Co3Fe2O10H5 (P1) by r²SCAN+rVV10 → E_f -1.31 eV atom⁻¹
IrNi3Ge3Sb (Pm) by r2SCAN → E_f -0.25 eV atom⁻¹
Au2HgSiTe4 (I-4) by r²SCAN+rVV10 → E_f -0.03 eV atom⁻¹
PuO3H3 (P6_3) by r²SCAN+rVV10 → E_f -1.95 eV atom⁻¹